Simulation summary

CN4Zr2 [P6_3/mmc] by DFT-r2SCAN -> density 4.73 g/cm³, energy above competing phases -74 meV/atom, cohesive energy 6.73 eV/atom
Pd2S3 [Pmmn] by HSE06 with spin-orbit coupling -> computed band gap 1.06 eV
LiCuMnGeO4 [I-4], start: HSE06 by spin-polarised G0W0 from HSE06 (with r²SCAN+U's spin-orbit coupling added) -> band gap by G0W0 from HSE06 with spin-orbit coupling 2.17 eV, splitting of the conduction edge between the spins by G0W0 from HSE06 with spin-orbit coupling 0.00 eV, margin from the conduction edge up to the lowest empty d level by G0W0 from HSE06 with spin-orbit coupling 3.40 eV
Hf2Te5 [P2_1/m] by r²SCAN+rVV10 -> density 7.76 g/cm³, energy above competing phases 16 meV/atom, cohesive energy 4.53 eV/atom, states at Fermi level 0.08 per eV per atom
CrSiO4(TeO3) [R3] by r²SCAN+rVV10 -> magnetic moment 0.00 μB per atom
IrAsS3 [Pnma] by DFT-r2SCAN -> computed band gap 1.48 eV
CCaI [C2/m] by r²SCAN+rVV10 -> volume 27.4 Å³ per atom
MnRhPt [Pmm2] by DFT-r2SCAN -> volume 14.3 Å³ per atom
Si5Y [Immm] by DFT-r2SCAN -> volume 17.3 Å³ per atom
S4SnZr [Pmn2_1] by r²SCAN+rVV10 -> volume 23.7 Å³ per atom
LiN3Si2 [Cc] by DFT-r2SCAN -> magnetic moment 0.00 μB per atom
RbSb [P212121] by r²SCAN+rVV10 -> density 4.11 g/cm³, energy above competing phases -41 meV/atom, cohesive energy 2.38 eV/atom; vs experimental value: density 4.08 g/cm³ (X-ray)